orthorhombic Zn$_{2}$GeCl$_{6}$ (space group Pna2$_{1}$, no. 33) / HSE06 / calculated E$_{g}$ (direct) 5.23 eV / crystallographic density D$_{x}$ 2.28 g/cm3 / E$_{hull}$ (compound itself excluded from the hull) 43 meV atom⁻¹